First-principles data

Si-N bond breaking by HF(aq) plus H3O⁺(aq) in SiCN modeled as a Si(OH)3-NHCH3 cluster, 3 additional explicit water molecules, 1 M preassociated etchant, associative pathway
functional: ωB97M-V/C-PCM//B3LYP-D4
remark: this method missed its lab check; the change with temperature is unreliable; ωB97M-V's Si-N barriers are far below those from measured etch rates
log10 of the Eyring rate per bond in s⁻¹ (80 °C, 1 mol/L of preassociated etchant): 8.4

the reaction HCHO* → HCO* + H* on Ni/Si-terminated NiSi(111)
functional: optB88-vdW//rev-vdW-DF2
remark: the same calculation in rev-vdW-DF2 missed its lab check
activation barrier from the adsorbed reactant: 0.95 eV
energy of the transition state relative to the gas-phase reactant: -1.31 eV

gas-phase dissociative electron attachment e⁻ + Hf(EtCp) → Hf + EtCp⁻
functional: r2SCAN-D4//ωB97X-D3(BJ)
remark: not checked against measurements; an atom's spin-orbit lowering may be too small
thermochemical threshold energy at 0 K: 2.63 eV

Ag (Fm-3m), free-standing 0.87 nm diameter [100] nanowire, 14 atoms per repeat
functional: r²SCAN
mean change in bond length on relaxing from the ideal cut: -1.6 %
largest distance between nuclei across the wire: 7.1 Å

amorphous In-Ga-Zn oxide (In:Ga:Zn = 4:2:3), In atom (neighbours O at 2.01, 2.07, 2.08 and 2.58 Å; H at 1.89 Å; nearest metal Ga at 3.07 Å; 1.89 Å from the defect) at an O vacancy holding one H (charge +1; as H on metal; the missing O was bonded to 2 In and 2 Zn; nearest metals In at 2.0 Å, Zn at 2.2 Å, In at 2.3 Å, Zn at 2.6 Å and In at 3.4 Å)
functional: HSE06 on r2SCAN geometries
remark: such values missed their lab check, which had only other elements; a learned potential made the glass; the sign means little, as η is near 1
quadrupole coupling C_Q of ¹¹⁵In: 159 MHz
field-gradient asymmetry η: 0.98

an antiparallel bilayer of HfS2 on GaS in AbbA BaC stacking, sites lettered from the bottom, anions in capitals, strained to a common lattice
functional: rev-vdW-DF2
remark: not checked against measurements
valence band maximum relative to the vacuum above: -6.325 eV
conduction band minimum relative to the vacuum above: -5.357 eV

aqueous cleavage of the Si-O bond of SiF2-O in the ring SiF2O(SiH2O)2 (a cluster model of strained SiO2) by water (helped by H3PO4), microsolvated by 3 extra waters, 1 mol/L etchant, associative route
functional: PBE0-D3(BJ)/SMD//B3LYP-D4
remark: this method missed its lab check; in ωB97M-V/SMD it lies below a neighboring minimum, so is no barrier from that side
Gibbs energy of the second transition state relative to the separated reactants (H transfer, 25 °C): 27.2 kJ/mol
Gibbs energy of the third transition state relative to the separated reactants (Si-O breaks and H transfer, 25 °C): 30.0 kJ/mol

gas-phase reaction SiHCl3 + HF → SiHFCl2 + HCl
functional: transition-state theory on PBE0-D3(BJ)
remark: not checked against measurements; the barrier from the reactants' complex may be much higher
log10 of the rate per molecule in s⁻¹ under 100 Pa of the co-reactant (200 °C): -8.4
log10 of the rate per molecule in s⁻¹ under 100 Pa of the co-reactant (300 °C): -6.4
log10 of the rate per molecule in s⁻¹ under 100 Pa of the co-reactant (400 °C): -5.0

amorphous In-Ga-Zn-O (In:Ga:Zn = 2:2:1), In atom (neighbours O at 2.09, 2.14, 2.17, 2.20 and 2.39 Å; nearest metal Ga at 3.08 Å; 3.12 Å from the defect) at interstitial H (charge +1; as a hydroxyl; nearest metals Ga at 2.5 Å, Ga at 2.5 Å, In at 2.6 Å, Ga at 2.7 Å and In at 3.1 Å)
functional: HSE06 ΔSCF on r2SCAN geometries
remark: not checked against measurements; a learned potential made the glass; without the cell's charged background, about 0.2 eV higher per unit of positive charge
core-level In 3d binding-energy shift (relative to its element's mean in the defect-free film): 0.75 eV

BaCdGe (P63/mmc), r2SCAN structure
functional: r²SCAN
remark: its Fermi surface is small, so slight doping could change this greatly
ballistic conductance per area (across the (0001) plane): 0.0220 ×10¹⁵ S/m²
ballistic conductance per area (across the (10-10) plane): 0.0410 ×10¹⁵ S/m²
ballistic conductance per area (across the (11-20) plane): 0.0412 ×10¹⁵ S/m²
ballistic conductance per area (across the (10-11) plane): 0.0390 ×10¹⁵ S/m²

substitutional nitrogen impurity (N_O) in amorphous In-Ga-Zn-O of composition In:Ga:Zn = 1:3:2, first coordination shell of the O site before defect formation: Ga 1.85 Å, In 2.06 Å, In 2.12 Å, Zn 2.47 Å
functional: HSE
remark: a learned potential made the glass; not checked against measurements, and a related check on crystals missed; a single hole may be bound too weakly; one site in one model
transition level below conduction band (+1/0): 1.72 eV
transition level below conduction band (0/-1): 1.02 eV
transition level above valence band (+1/0): 1.21 eV
transition level above valence band (0/-1): 1.92 eV

reaction Ta((CH3)3CN)(CH3NCH2)(N(CH3)2)2* → Ta((CH3)3CN)(N(CH3)2)2* + CH3NCH2* on Al-terminated Al3Ta(110)
functional: RPBE//rev-vdW-DF2
remark: the saddle has no imaginary mode on a rigid slab
activation barrier from the adsorbed reactant: 0.90 eV

Cl⁻ formation from gaseous InCl(AsH3) by electron-induced ion-pair dissociation, leaving In(AsH3)⁺
functional: CCSD(T)//ωB97X-D3(BJ)
remark: not checked against measurements
thermochemical threshold energy at 0 K: 6.18 eV

isolated neutral Ni–Cu atom pair, lowest-energy state found, zero impact parameter, as a function of c.m. collision energy
functional: scalar-relativistic MP2
remark: not checked against measurements; less sure, as one determinant describes the pair poorly
distance of closest approach (at 30 eV): 1.198 Å

cleavage of the Si–Si bond in the Si cluster model Si(SiH3)2(OH)-SiH3 by aqueous HF2⁻, no further explicit waters, etchant at 1 mol/L, associative path
functional: PBE0-D3(BJ)/SMD//B3LYP-D4
remark: this method missed its lab check; with so few waters the separated reactants lie too high, so the etchant seems too reactive
Gibbs energy of the reactant complex relative to the separated reactants (25 °C): 2.9 kJ/mol
Gibbs energy of the first transition state relative to the separated reactants (Si-F forms and H transfer, 25 °C): 64.0 kJ/mol
Gibbs energy of the intermediate relative to the separated reactants (adduct, 25 °C): 29.4 kJ/mol
Gibbs energy of the second transition state relative to the separated reactants (Si-Si breaks and 2 H transfers, 25 °C): 70.7 kJ/mol
Gibbs energy of the product complex relative to the separated reactants (25 °C): -75.0 kJ/mol

the bcc W(110) / 3.5 C atoms per nm² / bcc W(110) junction, listed from the bottom up, close-packed rows parallel
functional: r²SCAN
remark: an idealized interface
net Bader charge per area of the C: -6.0 e/nm²

HCO(ads) → CH(ads) + O(ads) on Si-terminated tetragonal WSi2(112)
functional: harmonic transition-state theory on r2SCAN+rVV10//rev-vdW-DF2
remark: the same calculation in rev-vdW-DF2 missed its lab check on barriers; the surface itself rearranges
log10 of the backward rate constant in s⁻¹ (300 °C, per site at unit coverages): -8.8

amorphous In-Ga-Zn-O (In:Ga:Zn = 1:2:1), Ga atom (bonded to 4 O; to 5 O without the defect; 3.21 Å from the defect) at interstitial H (charge +1; as a hydroxyl; nearest metals Zn at 2.4 Å, Ga at 2.4 Å, In at 2.4 Å, Ga at 2.8 Å and In at 2.8 Å)
functional: HSE06 on r2SCAN geometries
remark: such values missed their lab check; a learned potential made the glass
quadrupole coupling C_Q of ⁷¹Ga: 25.8 MHz

calcium replacing hafnium paired with a vacancy of oxygen at the 180-degree domain wall on (010) in polar orthorhombic (Pca21) Hf0.5Zr0.5O2, opposite sign of tetragonal distortion in the two domains, no polar-layer offset, local Pbca structure, cations layered along [001], defect of charge 0 at fractional coordinates (0, 0, 0) and (0.25, -0.25, 0.25) of the paraelectric parent, 3-coordinated oxygen site, wall area 53 Å² per defect, oxygen crosses the cation plane as the wall moves
functional: PBEsol on r2SCAN+rVV10 geometries
remark: not checked against measurements
barrier for the wall to step through the defect (easier direction): 0.781 eV
barrier for the wall to step through the defect (harder direction): 0.898 eV
highest overall climb for the wall to pass the defect (easier direction): 0.814 eV
highest overall climb for the wall to pass the defect (harder direction): 0.898 eV
barrier for the same area of wall without the defect: 0.729 eV

the aqueous equilibrium [In(H2O)6]³⁺ + CH5N ⇌ [In(CH5N)(H2O)5]³⁺ + H2O, ligand, in any protonation state: methylamine
functional: r2SCAN-D4/SMD//B3LYP-D4 with no outer waters
remark: the same calculation in ωB97M-V/SMD missed its lab check; the method's mean absolute error on like measurements is 8.8 log units
log10 of the binding constant at 25 °C: 6.8

Ta(HCl)(NH) on N-terminated ε-TaN(10-11)
functional: optB88-vdW//rev-vdW-DF2
remark: the same calculation in rev-vdW-DF2 missed its lab check; some starts fell apart, so it may be short-lived
formation energy (against Ta(s), HCl(g), NH3(g) and H2(g)): -0.99 eV

(22-41)[1-100] symmetric tilt grain boundary in hcp Os
functional: r²SCAN
radius of the largest interstitial hole, to the nearest nucleus: 2.10 Å

amorphous SiO2 with 4.1 OH per nm², adsorbed product of the step OH* + aniline → NHPh* + H2O, coverage 0.69 per nm²
functional: r2SCAN on r2SCAN+rVV10 geometries
remark: one small patch, and a learned potential made the glass; the surface is metastable, as it has a lower form; the product may have lower forms
shift of the vacuum level by the adsorbate (relative to the adsorbate-free surface): -0.05 eV

gaseous AlPhCl2, name: dichloro(phenyl)aluminium
functional: PBE0-D3(BJ)//ωB97X-D3(BJ)
remark: not checked against measurements
vertical ionization energy: 9.42 eV
adiabatic ionization energy: 9.12 eV
adiabatic electron affinity: 1.05 eV
anion vertical detachment energy: 2.13 eV

gaseous SiCl2(NEtMe), name: dichloro(ethylmethylamido)silicon
functional: PBE0-D3(BJ)//ωB97X-D3(BJ)
remark: not checked against measurements
vertical ionization energy: 7.70 eV
adiabatic ionization energy: 6.66 eV
vertical electron affinity: 1.04 eV
adiabatic electron affinity: 2.15 eV
anion vertical detachment energy: 3.12 eV

w-aluminum nitride, phosphorus replacing aluminum, defect charge q = 0, orientation-averaged
functional: HSE06 (partly with r2SCAN force constants) + T-matrix and Boltzmann transport
remark: the same calculation in r2SCAN missed its lab check
threshold defect concentration (lowering the lattice thermal conductivity at 300 K by 10%): 3.4e+18 cm⁻³
threshold defect concentration (lowering the lattice thermal conductivity at 300 K by 50%): 5.9e+19 cm⁻³

zinc-blende SiGe (F-43m), interstitial bromine, ordered alloy, at the energy minimum of the migration path
functional: r²SCAN
remark: a rival form or path lies close; not checked against measurements
relaxation volume (charge -1, Fermi level at the valence band top): 24.4 Å³
relaxation volume (charge -1, Fermi level at the conduction band bottom): 27.2 Å³

polar Pca2₁ Hf0.5Zr0.5O2 containing Gd on 6.25% of cation sites together with compensating O-site vacancies on 1.56% of O sites, (111) film, -1% biaxial strain, Hf15Zr15Gd2O63 SQS cell, single domain, axis 1 = long axis, axis 3 ∥ P (fluorite reference)
functional: r2SCAN+rVV10
remark: not checked against measurements
elastic constant C11: 394 GPa
elastic constant C22: 388 GPa
elastic constant C33: 379 GPa
elastic constant C23: 130 GPa
elastic constant C13: 127 GPa
elastic constant C12: 162 GPa

gas-phase reaction [InCl2(OAc)]2 → 2 InCl2(OAc)
functional: ωB97M-V//PBE0-D3(BJ)
remark: not checked against measurements
dissociation enthalpy at 298 K: 107.6 kJ/mol
Gibbs energy of reaction at 298 K and 1 bar: 52 kJ/mol
Gibbs energy of reaction at 500 K and 1 bar: 11 kJ/mol
Gibbs energy of reaction at 700 K and 1 bar: -28 kJ/mol

H interstitial inside the layer of free-standing monolayer 2H-MoSe2
functional: rev-vdW-DF2
most stable charge with Fermi level in mid gap: 1 e

F⁻ formation from gaseous C2HF5 by electron-induced ion-pair dissociation, leaving CHF2CF2⁺, parent molecule: pentafluoroethane
functional: ωB97M-V//ωB97X-D3(BJ)
remark: not checked against measurements
thermochemical threshold energy at 0 K: 10.85 eV

transition state in the aqueous cleavage of the Si-C bond of Si(OSiH3)3-CH3 (a cluster model of a low-k organosilicate) by F⁻ with NH4⁺, 3 further explicit waters, etchant at 1 mol/L, its parts already together, direct path with no adduct; at this point: Si-F forms, Si-C breaks and H transfer
functional: B3LYP-D4/C-PCM
Si-C distance (bond to the leaving group): 2.284 Å
magnitude of the imaginary frequency: 1419 cm-1
Si-F distance (forming bond): 1.757 Å
angle between the forming bond and the bond to the leaving group: 177 degrees